1. Al [Fm-3m], atomic hydrogen adsorbed on the (111) surface, (332) vicinal, no reconstruction, step B (close-packed, triangular microfacet), 13.1 Å terraces, 1 H/8.5 Å of step: PBEsol (remark: the same calculation in r2SCAN+rVV10 missed its lab check) step binding energy (most stable step site vs. most stable terrace site, positive if the step is favored) 0.14 eV, ΔE<sub>step</sub> per unit step length (H, terrace → step) -16 meV/Å, log10 enrichment factor of the preferred step site over the preferred terrace site from dilute-limit Boltzmann statistics at 25 °C 2.3, log10 enrichment factor of the preferred step site over the preferred terrace site from dilute-limit Boltzmann statistics at 200 °C 1.5, log10 enrichment factor of the preferred step site over the preferred terrace site from dilute-limit Boltzmann statistics at 400 °C 1.0
2. BiSbTe<sub>3</sub> [P2/m], interstitial copper, ordered alloy, at the chemical-potential limit that minimizes the defect formation energy, μ_Cu = 0 eV referenced to the element: r2SCAN+rVV10 with HSE06 band edges + a hydrogenic model with r2SCAN's band mass (remark: an unsure finite-size correction; a lower state may be missing; not checked against measurements) defect formation energy at the valence band maximum (q = 0) 0.86 eV
3. BN [F-43m], oxygen-silicon pair (O<sub>N</sub>–Si<sub>B</sub>), most stable geometry for each charge state: r2SCAN (remark: the pair may not be bound; not checked against measurements) (+2/0) defect level above the top of the valence band 3.39 eV, dε(+2/0)/dP, referenced to the VBM 4 meV/GPa, d(E<sub>C</sub> − E<sub>T</sub>)/dp, +2/0 level -1 meV/GPa
4. amorphous GaZnO_x (Ga/Zn = 1/5), Zn atom (bonded to 4 O; 3.96 Å from the defect) (the lower in coupling of 2 such) at an O vacancy (charge +2; the missing O was bonded to 1 Ga and 3 Zn; nearest metals Zn at 2.3 Å, Zn at 2.4 Å, Zn at 2.5 Å, Ga at 3.1 Å and Zn at 3.4 Å): HSE06 on r2SCAN geometries (remark: such values missed their lab check; a learned potential made the glass; includes a lasting rearrangement of the glass) zinc-67 quadrupolar coupling C_Q 18.7 MHz
5. monoclinic HfO2 [P21/c], Ba on Hf's site next to F on O's site, charge -1, on the O site with 3 Hf at 2.04 to 2.14 Å: r2SCAN net Bader charge of one hafnium atom located 3.1 Å from the centre of the defect 2.65 e, net Bader charge of one oxygen atom located 3.2 Å from the centre of the defect -1.33 e, O Bader charge averaged over 2 atoms located 3.3 Å from the center of the defect -1.35 e, Bader charge on a single O atom at 3.5 Å from the defect centre, the lower of 2 distinct values there -1.36 e, Bader charge of one O atom 3.5 Å from the defect center (higher value of the 2 types at that distance) -1.30 e, O Bader charge averaged over 2 atoms located 3.6 Å from the center of the defect -1.31 e
6. β-ZrF<sub>4</sub>(100) surface, ligand transfer F* + SiCl3(CH3) → Cl* + SiFCl2(CH3), which hands Cl to a top Zr atom (originally bonded to 6 F), simulation cell with a 1.54 nm² cross-section parallel to the surface: transition-state theory on r2SCAN+rVV10 (remark: this method missed its lab check on barriers) log10(rate/s⁻¹) per free site, from the gas at 1 Torr and 150 °C -3.0, log10(rate/s⁻¹) per free site, from the gas at 1 Torr and 250 °C -2.4, log10(rate/s⁻¹) per free site, from the gas at 1 Torr and 350 °C -2.0, log10 k (k in s⁻¹) at 150 °C, starting from the adsorbed state 1.5, log10 k (k in s⁻¹) at 250 °C, starting from the adsorbed state 3.5, log10 k (k in s⁻¹) at 350 °C, starting from the adsorbed state 4.8
7. antipolar o-Hf<sub>0.5</sub>Zr<sub>0.5</sub>O<sub>2</sub> (211) film (Pbca, freestanding, 5 cation layers thick), +3% equibiaxial strain, adsorbate-free, plane-by-plane Hf/Zr alternation, hkl relative to a 10.0 × 5.2 × 5.1 Å cell: r2SCAN on r2SCAN+rVV10 geometries (remark: not checked against measurements) E<sub>rel</sub> of the parent bulk at equal strain (ref. unstrained bulk m-phase, P21/c) 100.8 meV per cation
8. β-Si3N4 [P63/m], Tc on Si's site, charge +1, spin 1, about Cs symmetry, nucleus: Si with 4 N at 1.71 to 1.75 Å, 2.95 Å from the atom with the most spin: DD-PBE0 on HSE06 geometries (remark: the isotropic part lacks core polarization) isotropic part of the ²⁹Si hyperfine tensor -16.5 MHz, A<sub>dip</sub>(²⁹Si) (A∥ = A<sub>iso</sub> + 2A_dip) -1.37 MHz
9. bare Ni(111), etch step CH3F(g) → CH3 (on 3 Ni) + F (on 3 Ni) (CH3F breaking its C-F bond), 0.83 nm² cell: r2SCAN+rVV10 (remark: not checked against measurements) activation barrier relative to the adsorbed state 1.16 eV, E<sub>TS</sub> − E<sub>separated</sub> reactants 0.82 eV, backward reaction barrier 2.46 eV, max_(i<j) (E<sub>j</sub> − E<sub>i</sub>) along the reaction path 1.16 eV
10. Mo [Im-3m], foreign Ga atom on the (110) crystal face, unreconstructed vicinal (5 4 -1) surface, steps along [1-11], terrace width 11.5 Å, one Ga atom per 8.1 Å of step length: RPBE on rescaled PBEsol geometries (remark: the same calculation in r2SCAN+rVV10 missed its lab check) step binding energy (most stable step site vs. most stable terrace site, positive if the step is favored) 0.18 eV, ΔE<sub>step</sub> per unit step length (Ga, terrace → step) -22 meV/Å, log10 enrichment factor of the preferred step site over the preferred terrace site from dilute-limit Boltzmann statistics at 25 °C 3.1, log10 enrichment factor of the preferred step site over the preferred terrace site from dilute-limit Boltzmann statistics at 200 °C 2.0, log10 enrichment factor of the preferred step site over the preferred terrace site from dilute-limit Boltzmann statistics at 400 °C 1.4
11. the gas-phase reaction WF6 + SiCl(OSiH3)3 → WClF5 + SiF(OSiH3)3, second reactant: a molecular model of a chloride; surface modeled: silica: transition-state theory with Eckart tunneling on PBE0-D3(BJ)//ωB97X-D3(BJ) (remark: not checked against measurements) log10 rate constant (cm3 molecule-1 s-1, 100 °C, high-P limit) -33.8, log10 rate constant (cm3 molecule-1 s-1, 200 °C, high-P limit) -30.1, log10 rate constant (cm3 molecule-1 s-1, 300 °C, high-P limit) -27.6, log10 rate constant (cm3 molecule-1 s-1, 400 °C, high-P limit) -25.8
12. HfO<sub>2</sub>:Sc (Pca2₁, 12.5% cation-site substitution, 3.12% of O sites vacant for charge balance), film orientation (111), biaxial strain +2%, one Hf<sub>28</sub>Sc<sub>4</sub>O<sub>62</sub> SQS, switching path: uniform, via Pbcm, oxygen through the cation planes: LDA (remark: not checked against measurements) polarization switching barrier 161.4 meV per formula unit, ΔE between final and initial polarization states, E<sub>final</sub> − E<sub>initial</sub>, with dopants kept on their original sites 1.8 meV per formula unit, c-axis spontaneous polarization, half the polarization change on switching 67.3 μC cm⁻²
13. pristine Au(111), Mo atom (in ClMoO2; bonded to 2 O and Cl, and to 3 Au of the surface) of the adsorbed product of the step MoO2Cl2 → MoO2Cl* + Cl*, coverage 0.86 × 10¹⁴ cm⁻²: r2SCAN on r2SCAN+rVV10 geometries (remark: the real surface's full reconstruction is left out; the product may have lower forms) Bader charge on Mo in the ground state 2.19 e, q<sub>Bader</sub>(Mo) with the core hole (hole charge included) 1.74 e, change in adsorbate Bader electron population from the ground state to the core-hole state (overestimates electron transfer) 1.15
14. Ta(NMe2)5 adsorbed on GaN(0001), with OH on three in four of the top Ga atoms and H2O on the rest, undissociated, 0.95 molecules/nm²: ωB97M-V//r2SCAN+rVV10 (remark: not checked against measurements; the slab has an unscreened polarization field; the surface is metastable, as it has a lower form) adsorption energy, defined as E(adsorbate/surface) − E(surface) − E(free adsorbate) -0.89 eV
15. α-cristobalite SiO2(101) with 4.9 single silanols per nm², Cl atom (in C6H18BiClSbSi2; bonded to Bi; accepting an H bond from O) of the adsorbed product of the step O-BiCl2* + Sb(SiMe3)3 → O-BiCl(Sb(SiMe3)2)* + SiMe3Cl (earlier: BiCl3 binds at O-H and loses Cl as HCl), coverage 0.61 per nm²: HSE06 ΔSCF on r2SCAN+rVV10 geometries (remark: its lab check passed, but had no case like this; the product may have lower forms; less sure, as electrons probably drifted into a level that the hole pulls down) Cl 2p3/2 core-level binding energy (CLBE, from the surface's pre-adsorption vacuum level, aligned to one measured peak) 203.97 eV
16. TaAl<sub>3</sub> [I4/mmm], D0₂₂, (110)[1-10] shear, other stress components relaxed: r2SCAN interatomic distance of the most elongated Ta-Al neighbor pair at 0% applied shear strain 2.861 angstrom, interatomic distance of the most elongated Ta-Al neighbor pair at 1.4% applied shear strain 2.871 angstrom, interatomic distance of the most elongated Ta-Al neighbor pair at 3.5% applied shear strain 2.886 angstrom, interatomic distance of the most elongated Ta-Al neighbor pair at 7% applied shear strain 2.914 angstrom, interatomic distance of the most elongated Ta-Al neighbor pair at 10.5% applied shear strain 2.946 angstrom, interatomic distance of the most elongated Ta-Al neighbor pair at 14% applied shear strain 2.978 angstrom
17. (2×1)-reconstructed Ge(100) surface with each dimer atom capped by a single H, etch step (*Ge)2(*GeH)GeBr + HF(g) → (*Ge)2GeBrF + *GeH2 (HF breaking the Ge-Ge dimer bond), computational cell spanning 1.28 nm² in the surface plane: r2SCAN+rVV10 Ge-F distance at the transition state (a bond that the reaction forms) 2.21 Å, Ge-H distance at the transition state (a bond that the reaction forms) 2.00 Å, fluorine–hydrogen separation in the transition state for the bond that breaks 1.02 angstrom, TS bond distance of the Ge–Ge bond cleaved in the reaction 3.31 angstrom
18. amorphous Ga-Zn oxide (Ga:Zn = 1:2), O atom (bonded to 1 Ga and 3 Zn; 3.48 Å from the defect) at an O vacancy holding two H (charge +2; as one H on metal and a hydroxyl; the missing O was bonded to 1 Ga and 3 Zn; nearest metals Zn at 1.7 Å, Zn at 2.0 Å, Zn at 2.9 Å, Ga at 3.0 Å and Zn at 3.1 Å): r2SCAN (remark: such values missed their lab check; a learned potential made the glass; includes a lasting rearrangement of the glass) NQCC C_Q for ¹⁷O -2.94 MHz, asymmetry parameter of the nuclear quadrupole interaction 0.49
19. amorphous In-Ga-Zn oxide (In:Ga:Zn = 1:4:1), O atom (of a hydroxyl; neighbours Ga at 1.94 Å (which has 5 O), Ga at 1.95 Å (5 O); H at 0.969 Å; 0.97 Å from the defect) at interstitial H (charge +1; as a hydroxyl; nearest metals Ga at 2.5 Å, Ga at 2.6 Å, Ga at 2.6 Å, Ga at 3.1 Å and Ga at 3.2 Å), 1 eV broadening, energy scale calibrated to ZnO's measured peak: LAK with a full core hole on r2SCAN geometries (remark: such values missed their lab check; a learned potential made the glass) photon energy at which the O K-edge absorption cross section first reaches 0.25 Mb 533.68 eV, absorption-weighted mean photon energy ⟨E⟩ at the O K edge from 528 to 548 eV 540.01 eV, energy of the 1st of 3 peaks in the oxygen K-edge X-ray absorption spectrum 536.0 eV, energy of the 2nd of 3 peaks in the O K-edge XANES 540.9 eV, oxygen K-edge NEXAFS peak position (3rd peak out of 3) 544.2 eV
20. amorphous InZnO_x (In/Zn = 1/5), Zn atom (neighbours O at 1.89, 1.91 and 1.94 Å; nearest metal Zn at 2.71 Å; 1.85 Å from the defect) at an O vacancy (charge +2; the missing O was bonded to 4 Zn; nearest metals Zn at 1.9 Å, Zn at 1.9 Å, Zn at 2.1 Å, Zn at 2.3 Å and Zn at 3.4 Å): LAK ΔSCF on r2SCAN geometries (remark: not checked against measurements; a learned potential made the glass; includes a lasting rearrangement of the glass; without the cell's charged background, about 0.2 eV higher per unit of positive charge) ΔBE(Zn 2p) relative to the Zn mean in the defect-free film 0.82 eV
21. H substituting for one Si atom in the top layer of the Co/Si-terminated CoSi<sub>2</sub>(110) surface, including vacancy formation, with H sitting at the side of the vacancy: RPBE on rescaled rev-vdW-DF2 geometries (remark: the same calculation in rev-vdW-DF2 missed its lab check on pure metals; metastable, as the impurity lies lower away from the site) energy to substitute H for Si, with H from ½ H<sub>2</sub>(g) and Si returned to Si(s) 1.18 eV, segregation energy relative to the equivalent site 3.8 Å below the surface (negative if this site is favored) -0.81 eV
22. reaction Al(acac)(CH3)2* → Al(CH3)2* + acac* on Al/Cu-terminated η2-CuAl(001) (axes b < c < a), acac: acetylacetonate: optB88-vdW//rev-vdW-DF2 (remark: this method puts whole depositions too far uphill) ΔE of reaction with adsorbates at infinite separation 1.04 eV
23. dissociation of Al(CH<sub>3</sub>CH(CH<sub>2</sub>)CH<sub>3</sub>)3F* into Al(CH<sub>3</sub>CH(CH<sub>2</sub>)CH<sub>3</sub>)2F* and CH<sub>3</sub>CH(CH<sub>2</sub>)CH<sub>3</sub>* on Al/Ru-terminated RuAl(110): rev-vdW-DF2 (remark: this method missed its lab check) activation barrier relative to the adsorbed reactant 0.30 eV
24. a-In<sub>2</sub>O<sub>3</sub>, O atom (bonded to 4 In; 3.62 Å from the defect) at interstitial H (charge +1; as a hydroxyl; nearest metals In at 2.4 Å, In at 2.6 Å, In at 2.7 Å, In at 2.9 Å and In at 3.0 Å): LAK on r2SCAN geometries (remark: such values missed their lab check; a learned potential made the glass) NQCC C_Q for ¹⁷O 2.50 MHz
25. Ru [P63/mmc], C-O pair (interstitial C and interstitial O), 96-site supercell, 3.16 Å apart, sharing 1 host neighbour, C beside 6 Ru, O beside 4 Ru: r2SCAN (remark: not checked against measurements; may not be converged with the cell's size) binding energy E<sub>b</sub> (positive values indicate an attractive interaction) -0.152 eV
26. SiMe3Cl adsorbed on Si(111), with one OH on each top Si atom, undissociated, 0.87 molecules/nm²: RPBE-D3//r2SCAN+rVV10 (remark: not checked against measurements; an idealized termination) adsorption energy, defined as E(adsorbate/surface) − E(surface) − E(free adsorbate) -0.41 eV
27. reaction Ni(tmeda)Cl2* → Ni(tmeda)Cl* + Cl* on Ni/Si-terminated NiSi(111) precovered with 2.6 Si per nm², 1.54 nm² cell, tmeda: tetramethylethylenediamine: harmonic transition-state theory on rev-vdW-DF2 (remark: this method missed its lab check on clean surfaces' barriers; an adsorbed state may be short-lived; the surface itself rearranges; may be too fast, as any rise to the separated fragments isn't counted; further bonds break past the saddle) base-10 logarithm of the forward reaction rate constant in s⁻¹ at 200 °C 10.2, base-10 logarithm of the forward reaction rate constant in s⁻¹ at 300 °C 10.6, base-10 logarithm of the forward reaction rate constant in s⁻¹ at 400 °C 10.9
28. θ-Al2O3 [C2/m], Mg on Al's site next to a vacancy of Al, charge -1, spin 3/2, on the Al site with 4 O at a mean 1.77 Å and the Al site with 6 O at a mean 1.93 Å, about Cs symmetry, nucleus: Al with 6 O at 1.85 to 1.95 Å, part of the defect, 3.6 Å from the atom with the most spin: HSE06 (remark: the ground state is unsure; the isotropic part lacks core polarization) principal ²⁷Al hyperfine coupling of smallest magnitude -3.16 MHz, intermediate-magnitude principal component of A(²⁷Al) -3.54 MHz, principal ²⁷Al hyperfine coupling of largest magnitude -4.13 MHz
29. InAlP<sub>2</sub> [P-4m2], lead substitutional on indium: HSE06 nearest-neighbour distance d<sub>NN</sub> of Pb (neighbour: P), charge +1 2.58 angstrom, magnitude of the Pb displacement from its lattice site for defect charge +1 0.00 angstrom, nearest-neighbour distance d<sub>NN</sub> of Pb (neighbour: P), charge 0 2.68 angstrom, magnitude of the Pb displacement from its lattice site for defect charge 0 0.01 angstrom, nearest-neighbour distance d<sub>NN</sub> of Pb (neighbour: P), charge -1 2.75 angstrom, magnitude of the Pb displacement from its lattice site for defect charge -1 0.03 angstrom
30. Si vacancy with added 3 H near the interface of SiO2 on 4H-SiC(11-20), site 2.3 Å into 4H-SiC from slab interface 1: HSE06 (remark: one site in one model) total spin magnetisation in charge state -1 0.00 μB
31. a regular Zn atom (as a self-trapping site) near the interface of amorphous HfO2 on amorphous InGaZn4O7, 6.8 Å into the amorphous InGaZn4O7 from interface 1, at a site bonded to 4 O, Fermi level at the VBM of amorphous InGaZn4O7: r2SCAN (remark: one site in one model; not checked against measurements) formation energy for charge 0 with the neutral as-built site as zero 0.00 eV
32. post-reaction complex of the abstraction WBr5 + GeH3 → WBr4 + GeH3Br in the gas phase, triplet: PBE0-D3(BJ)//ωB97X-D3(BJ) (remark: not checked against measurements; strong spin-orbit coupling is left out) ΔH(298 K) relative to separated reactants -194.0 kJ mol⁻¹